Calculated properties

At the Boltzmann equation in PET-MAD, on a structure that the potential relaxed and DFT didn't level, stannite CuZn₂GaSe₄ (I4̄2m) (temperature: 300) shows an orientationally averaged κph at T = 300 K from the BTE with MLIP force constants of 8.09 W m⁻¹ K⁻¹, a lattice thermal conductivity (LTC) along the highest-LTC direction, MLFF-based BTE, 300 K of 8.26 W m⁻¹ K⁻¹, a Boltzmann-transport lattice thermal conductivity κl along the poorest-conducting direction at 300 K from a machine-learned force field of 8.01 W m⁻¹ K⁻¹, a κL,max/κL,min at 300 K (MLIP, BTE) of 1.03, a direction-averaged LTC in the isotopically pure limit at 300 K (MLP-based phonon BTE) of 8.22 W m⁻¹ K⁻¹ and an average fractional linewidth Γ/ω at T = 300 K from the phonon BTE with an ML potential of 1.57 %.

According to Boltzmann equation in PET-MAD, on a structure that the potential relaxed and DFT didn't, the copper tantalum selenide Cu₃TaSe₄ (P4̄3m) (temperature: 300) has an orientationally averaged κph at T = 300 K from the BTE with MLIP force constants of 5.84 W m⁻¹ K⁻¹, a lattice thermal conductivity (LTC) along the highest-LTC direction, MLFF-based BTE, 300 K of 5.84 W m⁻¹ K⁻¹, a Boltzmann-transport lattice thermal conductivity κl along the poorest-conducting direction at 300 K from a machine-learned force field of 5.84 W m⁻¹ K⁻¹, a κL,max/κL,min at 300 K (MLIP, BTE) of 1.00, a direction-averaged LTC in the isotopically pure limit at 300 K (MLP-based phonon BTE) of 5.89 W m⁻¹ K⁻¹ and an average fractional linewidth Γ/ω at T = 300 K from the phonon BTE with an ML potential of 2.56 %.